DFT results

PBEsol run on TiSiC2 (space group P3m1), (11-20) facet, 6.5 Å thin film finished: γ_surf = 2.09 J m⁻²
MACE-MPA-0 (machine-learned potential) run on SrSnP (space group P4/nmm), (001) surface, 8.9 Å film finished: γ_surf = 0.72 J m⁻²
r2SCAN run on B1 lead selenide, (110) facet, 10.7 Å thin film (remark: doubtful: it includes the strain energy of another functional's geometry) finished: γ_surf = 0.47 J m⁻²
PET-OMat-S (machine-learned potential) run on YSc2In2N5 (space group I4mm), (110) facet, 9.4 Å thin film finished: γ_surf = 0.80 J m⁻²
LDA run on hieratite (potassium fluorosilicate), (110) facet, 5.7 Å thin film (remark: doubtful: it includes the strain energy of another functional's geometry) finished: γ_surf = 0.43 J m⁻²
PBEsol run on YGe3 (space group Cmcm), (001) facet, 3.9 Å thin film finished: γ_surf = 0.99 J m⁻²
PET-OMat-S+D3(BJ) (machine-learned potential) run on Hg2P3Cl (space group C2/c), (001) facet, 3.7 Å thin film finished: γ_surf = 0.50 J m⁻²
PBE run on TiCoSi (space group Pnma), (100) facet, 6.1 Å thin film finished: γ_surf = 2.58 J m⁻²
PET-OMat-S (machine-learned potential) run on Al2AsSb (space group P3m1), (11-20) facet, 6.3 Å thin film finished: γ_surf = 0.52 J m⁻²
PBEsol run on rocksalt tin antimonide (space group Fm-3m), (110) facet, 17.2 Å thin film finished: γ_surf = 0.50 J m⁻²
PBEsol run on face-centered tetragonal indium, (001) facet, 11.4 Å thin film (remark: doubtful: it includes the strain energy of another functional's geometry) finished: γ_surf = 0.59 J m⁻² [experiment: In (I4/mmm): mean surface energy = 0.674 J/m² (high temperature, near melting point)]
PBE run on Co2GeS2Se (space group P21), (001) facet, 16.6 Å thin film (remark: doubtful: it includes the strain energy of another functional's geometry) finished: γ_surf = 0.62 J m⁻²
PET-MAD-S 1.6 (machine-learned potential) run on Cd5S2SeTe2 (space group R3m), (11-20) facet, 4.3 Å thin film finished: γ_surf = 0.26 J m⁻²
WC run on NiAs-type nickel(II) telluride, (10-10) facet, 10.3 Å thin film finished: γ_surf = 0.79 J m⁻²
LDA run on lithium arsenide (space group Pm-3m), (111) facet, 9.1 Å thin film (remark: doubtful: it includes the strain energy of another functional's geometry) finished: γ_surf = 0.62 J m⁻²
PBEsol run on LaCu2Si2 (space group I4/mmm), (100) facet, 8.2 Å thin film finished: γ_surf = 1.64 J m⁻²